formula	system	theory	remark	result
wet-etch step in which HF in water breaks the Si-Ge bond of the SiGe cluster model Si(OH)2F-GeH3	3 further explicit waters, etchant at 1 mol/L, associative path	ωB97M-V/SMD//B3LYP-D4	this method missed its lab check; ωB97M-V's barriers for Ge and SiGe are far above those from measured etch rates	Gibbs energy barrier at 25 °C (largest rise from the reactants or any minimum reached first) 58.8 kJ/mol; log10 of the Eyring rate per bond in s⁻¹ (25 °C, 1 mol/L of etchant) 2.5; log10 of the second-order Eyring rate constant per bond in L mol⁻¹ s⁻¹ (25 °C, dilute limit) 2.5
the aqueous cleavage of the In-P bond of In(OH)2(H2O)-PH2 (a cluster model of InP) by HF	2 further explicit waters, etchant at 1 mol/L, a path on which the metal first binds the new group	PBE0-D3(BJ)/SMD//B3LYP-D4	this method missed its lab check; the metal has fewer neighbors than in many solids, so may react far more easily than its film; the metal may hold too few waters; ωB97M-V's barriers on metals are below measured ones	Gibbs energy barrier at 25 °C (largest rise from the reactants or any minimum reached first, even off the path) 95.4 kJ/mol; log10 of the Eyring rate per bond in s⁻¹ (25 °C, 1 mol/L of etchant) -3.9
oxidative attack of aqueous ClO⁻ on the Si–H bond of SiF3-H	3 further explicit waters, etchant at 1 mol/L, an alternative to the lowest path found, multistep oxidation	r²SCAN-D4/SMD//B3LYP-D4	this method missed its lab check; rough, as a constrained structure stands in for a saddle; only the oxidant's O transfer was searched, and its Cl transfer may be much faster	Gibbs energy barrier at 25 °C (largest rise from the reactants or any minimum reached first) 28.3 kJ/mol
aqueous Si–Cl bond cleavage in SiCl2(OH)-Cl by H2O with the assistance of HF	3 further explicit waters, etchant at 1 mol/L, associative path	DLPNO-CCSD(T)/CBS//B3LYP-D4 plus ωB97M-V/SMD solvation	this method missed its lab check; another of the molecules may react from a side branch more easily	Gibbs energy barrier at 25 °C (largest rise from the reactants or any minimum reached first) 57.4 kJ/mol
aqueous cleavage of the Zn-O bond of Zn(OH)(H2O)2-OIn(OH)2(H2O) (a cluster model of an oxide of In, Ga, Zn or Sn, such as IGZO or ITO) by HF with H3O⁺	3 further explicit waters, etchant at 1 mol/L, its parts already together, an alternative to the lowest path found, a path on which the metal first binds the new group	r²SCAN-D4/SMD//B3LYP-D4	this method missed its lab check; the metal has fewer neighbors than in many solids, so may react far more easily than its film; the metal may hold too few waters; ωB97M-V's barriers on metals are below measured ones; forms with a further bridge, which can be much lower, were left out	Gibbs energy barrier at 25 °C (largest rise from the reactants or any minimum reached first) 33.0 kJ/mol
Ge-H scission in the SiGe cluster model GeH2(SiH3)-H by HF in the presence of H3O⁺ in water	3 further explicit waters, etchant at 1 mol/L, its parts already together, direct path with no adduct	PBE0-D3(BJ)/SMD//B3LYP-D4	this method missed its lab check; ωB97M-V's barriers for Ge and SiGe are far above those from measured etch rates	Gibbs energy barrier at 25 °C (largest rise from the reactants or any minimum reached first) 130.8 kJ/mol; log10 of the Eyring rate per bond in s⁻¹ (25 °C, 1 mol/L of preassociated etchant) -10.1
Si–N scission by 2 HF(aq) in the Si(CH3)(NH2)2-NHSiH3 cluster representing SiCN	3 further explicit waters, etchant at 1 mol/L, its parts already together, an alternative to the lowest path found, associative path	r²SCAN-D4/SMD//B3LYP-D4	this method missed its lab check; ωB97M-V's Si-N barriers are far below those from measured etch rates	Gibbs energy barrier at 25 °C (largest rise from the reactants or any minimum reached first) 40.7 kJ/mol
the aqueous oxidation of the Si-Si bond of SiH2-Si on an edge of a ten-atom cage cut from silicon and capped with H, as on a (100) face (a cluster model of silicon) by ClO⁻	3 further explicit waters, etchant at 1 mol/L, multistep oxidation	ωB97M-V/SMD//B3LYP-D4	this method missed its lab check; only the oxidant's O transfer was searched, and its Cl transfer may be much faster	Gibbs energy barrier at 25 °C (largest rise from the reactants or any minimum reached first) 61.2 kJ/mol; log10 of the Eyring rate per bond in s⁻¹ (25 °C, 1 mol/L of etchant) 2.1; log10 of the second-order Eyring rate constant per bond in L mol⁻¹ s⁻¹ (25 °C, dilute limit) 2.1
aqueous-phase scission of the hafnium–oxygen bond in Hf(OH)3-OHf(OH)3 (a molecular model for HfO2) by the HF2⁻ ion	6 further explicit waters, etchant at 1 mol/L, a path on which the metal first binds the new group	ωB97M-V/SMD//B3LYP-D4	this method missed its lab check; the metal has fewer neighbors than in many solids, so may react far more easily than its film; the metal may hold too few waters; ωB97M-V's barriers on metals are below measured ones; forms with a further bridge, which can be much lower, were left out	Gibbs energy barrier at 25 °C (largest rise from the reactants or any minimum reached first) 55.8 kJ/mol; log10 of the Eyring rate per bond in s⁻¹ (25 °C, 1 mol/L of etchant) 3.0
wet-etch step in which H3PO4 in water breaks the Si-O bond of the SiO2 cluster model SiF3-OSiF3	3 further explicit waters, etchant at 1 mol/L, associative path	ωB97M-V/C-PCM//B3LYP-D4	this method missed its lab check	Gibbs energy barrier at 25 °C (largest rise from the reactants or any minimum reached first) 36.5 kJ/mol; log10 of the Eyring rate per bond in s⁻¹ (25 °C, 1 mol/L of etchant) 6.4
aqueous-phase scission of the germanium–oxygen bond in GeF3-OGe(OH)3 (a molecular model for GeO2) by the HF2⁻ ion	3 further explicit waters, etchant at 1 mol/L, associative path	r²SCAN-D4/SMD//B3LYP-D4	this method missed its lab check	Gibbs energy barrier at 25 °C (largest rise from the reactants or any minimum reached first, even off the path) 51.1 kJ/mol; log10 of the Eyring rate per bond in s⁻¹ (25 °C, 1 mol/L of etchant) 3.8
Si–Si bond oxidation by H2O2 in the presence of HF in water (SiH(SiH3)(OH)-SiH3 cluster model of Si)	3 further explicit waters, etchant at 1 mol/L, its parts already together, one-step oxidation	LC-ωPBE-D3(BJ)/SMD//B3LYP-D4	this method missed its lab check	Gibbs energy barrier at 25 °C (largest rise from the reactants or any minimum reached first) 114.6 kJ/mol; log10 of the Eyring rate per bond in s⁻¹ (25 °C, 1 mol/L of preassociated etchant) -7.3
reaction Si(CH3)(OH)2-NHSiH3 + HF + HCl (aq, Si-N cleavage, SiCN cluster model)	3 further explicit waters, etchant at 1 mol/L, its parts already together, an alternative to the lowest path found, direct path with no adduct	ωB97M-V/C-PCM//B3LYP-D4	this method missed its lab check; ωB97M-V's Si-N barriers are far below those from measured etch rates	Gibbs energy barrier at 25 °C (largest rise from the reactants or any minimum reached first) 31.5 kJ/mol
cleavage of the Si-N bond in Si(NHSiH3)2F-NHSiH3 (Si3N4 cluster model) by aqueous HF in the presence of H3PO4	3 further explicit waters, etchant at 1 mol/L, its parts already together, associative path	r²SCAN-D4/SMD//B3LYP-D4	this method missed its lab check; another of the molecules may react from a side branch more easily; rough, as its top isn't a saddle; ωB97M-V's Si-N barriers are far below those from measured etch rates	Gibbs energy barrier at 25 °C (largest rise from the reactants or any minimum reached first) 33.9 kJ/mol; log10 of the Eyring rate per bond in s⁻¹ (25 °C, 1 mol/L of preassociated etchant) 6.9
the aqueous cleavage of the Ti-O bond of Ti(OH)3-OTi(OH)3 (a cluster model of TiO2) by OH⁻	no further explicit waters, etchant at 1 mol/L, hydrolysis	LC-ωPBE-D3(BJ)/SMD//B3LYP-D4	this method missed its lab check; the metal has fewer neighbors than in many solids, so may react far more easily than its film; the metal may hold too few waters; with so few waters the barrier may be far off; ωB97M-V's barriers on metals are below measured ones; forms with a further bridge, which can be much lower, were left out	Gibbs energy barrier at 25 °C (largest rise from the reactants or any minimum reached first) 33.1 kJ/mol; log10 of the Eyring rate per bond in s⁻¹ (25 °C, 1 mol/L of etchant) 7.0
[BF3-OSiH3]⁻ B-O bond cleaved by water in aqueous solution (cluster model of borosilicate glass)	3 further explicit waters, in pure water, direct path with no adduct	PBE0-D3(BJ)/SMD//B3LYP-D4	this method missed its lab check	Gibbs energy barrier at 25 °C (largest rise from the reactants or any minimum reached first) 161.5 kJ/mol; log10 of the Eyring rate per bond in s⁻¹ (25 °C, in pure water) -15.5
silicon nitride wet-etch step in which H2O cleaves the Si-N bond of the model cluster Si(OH)3-NHSiH3 in aqueous solution	2 further explicit waters, in pure water, associative path	DLPNO-CCSD(T)/CBS//B3LYP-D4 plus ωB97M-V/SMD solvation	this method missed its lab check; ωB97M-V's Si-N barriers are far below those from measured etch rates	Gibbs energy barrier at 25 °C (largest rise from the reactants or any minimum reached first) 103.8 kJ/mol; log10 of the Eyring rate per bond in s⁻¹ (25 °C, in pure water) -5.4
the aqueous cleavage of the Si-O bond of Si(CF3)(OH)2-OSiH3 (a cluster model of a low-k film or a silane's monolayer) by H3PO4	3 further explicit waters, etchant at 1 mol/L, associative path	r²SCAN-D4/SMD//B3LYP-D4	this method missed its lab check	Gibbs energy barrier at 25 °C (largest rise from the reactants or any minimum reached first) 46.6 kJ/mol; log10 of the Eyring rate per bond in s⁻¹ (25 °C, 1 mol/L of etchant) 4.6
the aqueous oxidation of the Si-H bond of SiH(NH2)2-H (a cluster model of hydrogen-rich nitride or polysilazane) by peracetic acid	3 further explicit waters, etchant at 1 mol/L, multistep oxidation	r²SCAN-D4/SMD//B3LYP-D4	this method missed its lab check; probably overstates the barrier, as another protonated group would leave first	Gibbs energy barrier at 25 °C (largest rise from the reactants or any minimum reached first) 20.0 kJ/mol; log10 of the Eyring rate per bond in s⁻¹ (25 °C, 1 mol/L of etchant) 9.3
wet-etch cleavage of the Ge–O bond of Ge(GeH3)(OH)2–OGeH3 (Ge native-oxide cluster model) by HF(aq)	3 further explicit waters, etchant at 1 mol/L, associative path	r²SCAN-D4/SMD//B3LYP-D4	this method missed its lab check	Gibbs energy barrier at 25 °C (largest rise from the reactants or any minimum reached first) 52.6 kJ/mol; log10 of the Eyring rate per bond in s⁻¹ (25 °C, 1 mol/L of etchant) 3.6
Si–H oxidation in Si(GeH3)3–H (SiGe cluster model) by H2SO5(aq)	3 further explicit waters, etchant at 1 mol/L, its parts already together, one-step oxidation	ωB97M-V/SMD//B3LYP-D4	this method missed its lab check; B3LYP-D4 and ωB97M-V disagree, so the saddle may be misplaced; probably too high, as this functional overestimates saddles with a long O-O bond	Gibbs energy barrier at 25 °C (largest rise from the reactants or any minimum reached first) 135.8 kJ/mol; log10 of the Eyring rate per bond in s⁻¹ (25 °C, 1 mol/L of preassociated etchant) -11.0
wet-etch step in which H3PO4 in water breaks the Si-O bond of the SiO2 cluster model Si(OH)2F-OSi(OH)3	no further explicit waters, etchant at 1 mol/L, an alternative to the lowest path found, associative path	ωB97M-V/SMD//B3LYP-D4	this method missed its lab check	Gibbs energy barrier at 25 °C (largest rise from the reactants or any minimum reached first) 67.1 kJ/mol
aqueous cleavage of the Ge-O bond of Ge(GeH3)3-OH (a cluster model of germanium) by acid hydrolysis with H3O⁺	3 further explicit waters, etchant at 1 mol/L, associative path	ωB97M-V/C-PCM//B3LYP-D4	this method missed its lab check; the vibrations don't confirm a saddle	Gibbs energy barrier at 25 °C (largest rise from the reactants or any minimum reached first) 40.0 kJ/mol; log10 of the Eyring rate per bond in s⁻¹ (25 °C, 1 mol/L of etchant) 5.8
the aqueous cleavage of the Si-O bond of Si(OH)3-OB(OH)3⁻ (a cluster model of borosilicate glass) by H2PO4⁻	3 further explicit waters, etchant at 1 mol/L, associative path	PBE0-D3(BJ)/SMD//B3LYP-D4	this method missed its lab check; continuum solvation is poor at so high a charge	Gibbs energy barrier at 25 °C (largest rise from the reactants or any minimum reached first) 55.2 kJ/mol; log10 of the Eyring rate per bond in s⁻¹ (25 °C, 1 mol/L of etchant) 3.1
NH3-mediated Si–O bond hydrolysis in Si(OSiH3)(OH)F–OSiH3 (SiO2 cluster model) in water	3 further explicit waters, etchant at 1 mol/L, associative path	r²SCAN-D4/SMD//B3LYP-D4	this method missed its lab check	Gibbs energy barrier at 25 °C (largest rise from the reactants or any minimum reached first) 45.0 kJ/mol; log10 of the Eyring rate per bond in s⁻¹ (25 °C, 1 mol/L of etchant) 4.9
aqueous Si-Si bond oxidation reaction SiHF2-SiH3 + H2SO5 (cluster model of silicon)	3 further explicit waters, etchant at 1 mol/L, its parts already together, multistep oxidation	ωB97M-V/SMD//B3LYP-D4	this method missed its lab check	Gibbs energy barrier at 25 °C (largest rise from the reactants or any minimum reached first) 69.9 kJ/mol; log10 of the Eyring rate per bond in s⁻¹ (25 °C, 1 mol/L of preassociated etchant) 0.6